crystal, space group, system, theory, remark, result
SiO2, P3121, "(01-11) surface, α-quartz structure, 16.7 Å slab, with a stepped cut in a cell of 7.31 × 9.83 Å at 110°", DFT-r2SCAN, "the slab may have begun to change phase, so it may depend on the thickness; the clean faces are a reconstruction, which may need heat to form; may depend on the slab's thickness; the indices depend on the axes' setting, which may be turned 180° about c from the usual one; may be a surface state", "IP (minimum of 2 distinct values) 8.21 eV; ionization potential, higher of its 2 distinct values 8.45 eV"
4H-silicon carbide, "P6₃mc, No. 186", "Ti_{Si}-Mg_{Si} pair, 4H, q = 0, C1 defect symmetry", PBEsol at r2SCAN's lattice, the ground state's spin is unsure, mean separation of the defect's magnesium atom from 4 neighbouring carbon atoms 2.101 Å
abstraction Zn(C₂H₅)₂(g) + NH₂(g) → Zn(CH₃CH)(C₂H₅)(g) + NH₃(g), -, -, ωB97M-V//ωB97X-D3(BJ), this method missed its lab check on activation energies, enthalpy of the doublet transition state relative to the separated reactants at 298 K 20.8 kJ mol⁻¹
C (carbon), "Fd3̄m, No. 227", "N_{C}-Be_{C} pair, ground-state configuration in each charge state", DFT-HSE06, -, lowest eigenvalue of the elastic dipole tensor in charge state 0 (positive for lattice expansion) 3.7 eV; intermediate eigenvalue of the elastic dipole tensor in charge state 0 (positive for lattice expansion) 11.8 eV; largest principal value of the elastic dipole tensor in charge state 0 (positive for lattice expansion) 12.5 eV
homogeneous gas-phase protolytic reaction between IrClF₅ and HCl producing IrCl₂F₄ and HF, -, -, PW6B95-D3(BJ)//ωB97X-D3(BJ), the same calculation in ωB97M-V missed its lab check on transition metals' reaction enthalpies; strong spin-orbit coupling is left out, 298 K reaction enthalpy -38.9 kJ mol⁻¹
H-passivated Si(100)-2×1 surface made up of H–Si–Si–H dimers, -, "band of the skeletal bend at N bonded to two C and Hf (mixed with the skeletal bend at Hf bonded to three N and Si; the 2nd highest in wavenumber of 3 such; one mode per cell) at the reacting site after the step Si-H* + Hf(NEt2)4 → Si-Hf(NEt2)3* + HNEt2, slab model with a cell area of 1.2 nm²", DFT-PBEsol, the product may have lower forms, ν̃_harm 465 cm-1
HCOOH* dissociation to COOH* + H* on PF₃/Rh(111) with 3.0 PF₃ species/nm², -, periodic surface cell of 1.01 square nanometres, optB88-vdW//rev-vdW-DF2, the same calculation in rev-vdW-DF2 missed its lab check on clean surfaces' barriers, activation energy from the adsorbed reactant 0.46 eV; activation energy of the reverse reaction from the separately adsorbed products 0.94 eV
wurtzite aluminum nitride, -, "Ti_{Al}-Ca_{Al} pair, charge -1, spin 1/2, about Cs symmetry, nucleus: Al with 4 N at 1.86 to 1.90 Å, 3.12 Å from the atom with the most spin, mean of 2 alike", DFT-HSE06, the isotropic part lacks core polarization, isotropic hyperfine parameter a for ²⁷Al 7.43 MHz; ²⁷Al anisotropic hyperfine constant b (A∥ = a + 2b) 0.86 MHz
F₂ on the bare GaAs(110) surface, -, "coverage 0.74 per nm², reacted: split into F (on As) and F (on Ga), 1 F-F bond opened", RPBE-D3//r2SCAN+rVV10, the same calculation in r2SCAN+rVV10 missed its lab check, adsorption energy of the reacted state relative to the gas-phase molecule (negative if exothermic) -5.76 eV
amorphous In-Ga-Zn oxide (In:Ga:Zn = 1:3:6), -, "O vacancy holding one H (charge 0; as H on metal; the missing O was bonded to 1 Ga and 3 Zn; nearest metals Zn at 1.6 Å, Ga at 1.8 Å, Zn at 2.2 Å, Zn at 2.7 Å and Zn at 3.5 Å)", DFT-HSE06, not checked against measurements; a learned potential made the glass, E(q) − [E(q+1) + E(q−1)]/2 (positive means charge state q is never stable) 0.66 eV
Nb₄N₃, "I4/mmm, No. 139", "silicon diffusion by exchange with a vacancy, substitutional on the Nb site, paired with a Nb vacancy, chemical potentials limited by the elemental phases or spontaneous vacancy formation, competing compounds neglected", optB86b-vdW on r2SCAN geometries, the same calculation in r2SCAN missed its lab check; diffusion in real samples may be far faster, Nb-rich activation energy for diffusion via equilibrium vacancies 5.21 eV; N-rich activation energy for diffusion via equilibrium vacancies 3.20 eV
In-Ga-O in the amorphous phase (In:Ga at. ratio 3:1), -, "In atom (bonded to 6 O; 2.66 Å from the defect) at an O vacancy (charge 0; the missing O was bonded to 2 In and 2 Ga; nearest metals Ga at 1.5 Å, Ga at 1.7 Å, In at 2.5 Å, In at 2.7 Å and In at 3.6 Å)", DFT-r2SCAN, not checked against measurements; a learned potential made the glass; with the core hole its sign may differ, "initial-state In 1s core-level binding energy shift relative to the In average in the defect-free film 0.03 eV; initial-state contribution to the In 1s binding energy shift, referenced to the same atom with no defect present 0.11 eV"
hexagonal La2O3, P-3m1, "Ge on La's site next to N on O's site, charge 0, at a 4-fold site of O, C1 but nearly Cs symmetry, local vibrational mode: the 2nd highest of 2 found about its light atoms, mostly of atoms other than the defect's N", PBEsol at r2SCAN's lattice, "its lab check passed, but had no case like this; may lie within the host's longitudinal optical band", ν_harm 548 cm-1
cation–anion co-doped tetragonal HfO₂ (P42/nmc) with V on 12.5% of cation sites and N on 6.25% of anion sites, -, "fully relaxed Hf₂₈V₄O₆₀N₄ supercell, one special quasi-random structure", r2SCAN+rVV10, "the tetragonal cell is distorted, and is tetragonal only on average", mean BEC of V 4.87 e; mean BEC of Hf 5.35 e; mean BEC of O -2.65 e; mean BEC of N -2.52 e
missing O atom near the interface of amorphous Y₂O₃ with amorphous SiO₂, -, "interface 1, depth 4.3 Å into a-SiO₂, first shell of 2 Si, Fermi energy at the a-Y₂O₃ VBM, molecular O₂ as reference", DFT-r2SCAN, one site in one model; not checked against measurements, formation energy for a defect charge of +1 5.69 eV; formation energy for a defect charge of 0 5.63 eV
amorphous Ga-Zn oxide (Ga:Zn = 2:1), -, "O atom (bonded to 3 Ga; 3.44 Å from the defect) at an O vacancy holding one H (charge +1; as H on metal; the missing O was bonded to 2 Ga and 2 Zn; nearest metals Zn at 1.9 Å, Ga at 1.9 Å, Zn at 2.4 Å, Ga at 2.4 Å and Zn at 3.4 Å)", HSE06 on r2SCAN geometries, such values missed their lab check; a learned potential made the glass, nuclear quadrupole coupling constant C_Q of ¹⁷O 5.33 MHz